First-principles data

Formula  Symmetry  System  Method  Remark  Average volume per atom [Å³/atom]
ScAgO2  P63/mmc  -1% biaxial strain in the (0001) plane  PBEsol  -  13
BiLi₂O₄Tl  I4̄2m  -  HSE06  -  13
Hf2Ti3VIn2C2  Fmmm  -  r2SCAN  -  16
CaNiZn₄  P6̄m2  -  BLYP  -  18
BrCl₄INa₂S  I4  -  r2SCAN  -  29
CGe₃Pb₂  Cm  pressurized to 2 GPa  r²SCAN+rVV10+SOC  -  23
VW  Cmmm  -  HSE06  -  14
AsBrSr₂  R3̄m  -  r2SCAN  -  33
InSbSeTe₂  C2/m  +2% [010] uniaxial strain  optB88-vdW  -  32
AsS₂Sc₃Se₄  Cm  +0.75% [010] uniaxial strain  HSE06+D3(BJ)  -  22
LiLa2FeO6  R-3  -  r²SCANh  not the ground state  11
As₅Nb₆P  P6̄2m  -  WC  -  17